Nb substituting for Sn in MgSnN2 (Pna21) (1 in 8) was studied in r2SCAN, where its a equals 5.933 Å, its cell parameter along the b axis equals 6.882 Å, its cell length c equals 5.481 Å, its ⟨d⟩ from the doped site to its 4 NNs equals 1.961 Å and its change in average atomic volume equals 0.448 %. Within LDA, a Zn dopant on an In site (Zn_In) in As1 Ga1 In2 Sb2 (I-4m2, no. 119) (1 out of 10) (remark: doubtful: it includes the strain energy of another functional's geometry) is found to have a substitution energy E_sub of 0.38 eV. Within LDA, Ti substituting for Nb in Nb2PdAl3 (P63/mmc) (1 in 12) is found to have an electronic density of states near the Fermi level (within about 0.4 eV) of 0.523 states/eV per atom. Within PBEsol, the (100) surface of Zr2PdH2 (I4/mmm) (4.7 Å film) is found to have a theoretical band-gap energy of 0.00 eV. A Sn dopant on a Ge site (Sn_Ge) in C5 Ge2 Si7 (Imm2, no. 44) (1 out of 4) was studied in GFN1-xTB (tight binding), where its electronic density of states near the Fermi level (within about 0.4 eV) equals 0.112 states/eV per atom. S substituting for Se in 2H-NbSe2 (P63/mmc) (1 in 16) was studied in MACE-MPA-0 (machine-learned potential) (remark: doubtful: it includes the strain energy of another functional's geometry), where its substitution energy E_sub equals -0.14 eV. Pd3PtAu2Zn2 intermetallic (I4mm, no. 107) was studied in PET-OMat-S (machine-learned potential), where its heat of formation equals -0.36 eV atom⁻¹. Ni substituting for Cu (next to 3 Ag and 9 Cu) in Co2AgCu3 (P3m1) (16.7% Ni) was studied in r2SCAN+rVV10, where its electronic density of states near the Fermi level (within about 0.4 eV) equals 0.554 states/eV per atom, its degree of spin polarisation around EF equals -42.89 %, its total magnetic moment per cell equals 7.537 μ_B and its maximum atom-resolved spin moment equals 1.941 μ_B. Neutral antisite Mg on the Pd sublattice (Mg_Pd) (site 1 of 4) in Mg2Pd9Au intermetallic (P4/mmm, no. 123) (relative to the pure elements, supercell of 24 atoms) was studied in HSE06 (remark: doubtful: it includes the strain energy of another functional's geometry), where its defect formation enthalpy ΔHf equals -1.99 eV. Within HSE06, BaIn4Bi2 intermetallic (P4_2/mnm, no. 136) is found to have an electronic density of states near the Fermi level (within about 0.4 eV) of 0.374 states/eV per atom. Li1 Nb2 O12 Sr4 Ta1 (I4/mmm, no. 139) was studied in HSE06, where its heat of formation equals -2.99 eV atom⁻¹. Within PBEsol, a N dopant on an O site (N_O) (2-fold site) in magnesium vanadium oxide (MgVO3) (Cmcm, no. 63) (1 out of 24) is found to have a substitution energy E_sub of 3.15 eV. the Br2 Po2 Th1(001) surface (C2/m, no. 12) (d_slab = 6.7 Å) was studied in PET-MAD-S 1.6 (machine-learned potential), where its surface energy γ equals 0.07 J/m². Pb substituting for Cu (site 1 of 2) in Cu4Ga3AlO8 (P2/m) (1 in 8) was studied in HSE06 (remark: doubtful: it includes the strain energy of another functional's geometry), where its substitution energy E_sub equals 1.95 eV. K3ScTa2O9 (P-3m1) was studied in WC (remark: doubtful: it includes the strain energy of another functional's geometry), where its heat of formation equals -2.50 eV atom⁻¹. Within PET-OMat-S+D3(BJ) (machine-learned potential), Mg4 O16 Te1 W3 (C2, no. 5) is found to have a transverse sound velocity vt of the polycrystalline aggregate of 3.413 km/s and a θD from elastic constants of 505.5 K. Within r2SCAN, a (001) slab of tin fluoride (SnF3) (Fm-3m, no. 225) (d_slab = 8.7 Å) is found to have an IP of 8.26 eV. magnesium niobium antimonide (Mg2NbSb3) (Cmcm, no. 63) was studied in r2SCAN, where its D_calc equals 5.696 g/cm³, its mean nearest-neighbor separation equals 2.793 Å, its a equals 14.06 Å, its cell parameter along the b axis equals 7.236 Å, its cell length c equals 5.807 Å and its Nb–neighbour distance averaged over the 4 closest atoms equals 2.792 Å. A neutral Si-site vacancy (V_Si) in lanthanum silicide (La4Si3) (I-43d, no. 220) (28 atoms per supercell) was studied in r2SCAN, where its electronic density of states near the Fermi level (within about 0.4 eV) equals 0.695 states/eV per atom. Within HISS, a (010) slab of indium gallium sulfide (InGaS2) (P2_1/m, no. 11) (d_slab = 11.0 Å) is found to have a theoretical band-gap energy of 1.87 eV. Within optB88-vdW, the (001) surface of SrAg2GeS4 (I222) (11.4 Å film) is found to have an electron affinity χ of 4.28 eV. A Te dopant on a S site (Te_S) (site 1 of 2) in Pt3 S4 Se4 Sn1 (P-3m1, no. 164) (1 out of 16) was studied in r2SCAN+D3(BJ)+SOC (remark: doubtful: it includes the strain energy of another functional's geometry), where its substitution energy E_sub equals 0.31 eV. Within optPBE-vdW, the (11-20) surface of Fe2Co3Ni2 (R3m) (3.7 Å film) (remark: doubtful: it includes the strain energy of another functional's geometry) is found to have a surface energy γ of 2.39 J/m². Within r2SCAN, BeZnSe2 (P-4m2) is found to have an a of 3.812 Å and a cell length c of 5.468 Å. A neutral In vacancy (site 1 of 5) in MgIn12Sn3 (P4/mmm) (32-atom cell, from the pure elements) was studied in r2SCAN, where its defect formation enthalpy ΔHf equals 0.38 eV. Within vdW-DF2, a (001) slab of nickel telluride (Ni8Te) (I4/mmm, no. 139) (d_slab = 7.2 Å) is found to have a work function φ of 5.12 eV. Within HSE06, a (010) slab of YHfNi2Al4 intermetallic (Amm2, no. 38) (d_slab = 10.1 Å) (remark: doubtful: it includes the strain energy of another functional's geometry) is found to have a surface energy γ of 1.91 J/m². A (100) slab of tantalum tungsten silicide (Ta2W3Si10) (C2/m, no. 12) (d_slab = 12.5 Å) was studied in LDA (remark: doubtful: it includes the strain energy of another functional's geometry), where its surface energy γ equals 2.60 J/m². Within HSE06, U2Pt2In intermetallic (P4/mbm, no. 127) (remark: not the ground state) is found to have an electronic density of states near the Fermi level (within about 0.4 eV) of 0.551 states/eV per atom, a degree of spin polarisation around EF of 3.34 % and a maximum atom-resolved spin moment of 1.968 μ_B. Ca substituting for Mg in MgMnSn (P4/nmm) (1 in 8) was studied in PBEsol, where its electronic density of states near the Fermi level (within about 0.4 eV) equals 0.622 states/eV per atom, its degree of spin polarisation around EF equals -19.70 %, its total magnetic moment per cell equals 17.81 μ_B and its maximum atom-resolved spin moment equals 2.445 μ_B. A (110) slab of indium tin sulfide (In2SnS) (I-42d, no. 122) (d_slab = 8.8 Å) was studied in HSE06, where its theoretical band-gap energy equals 1.19 eV. A W dopant on a Pu site (W_Pu) in rocksalt PuSb (6.25% W substitution) was studied in PBEsol, where its a equals 6.112 Å, its ⟨d⟩ from the doped site to its 6 NNs equals 2.855 Å and its change in average atomic volume equals -2.140 %.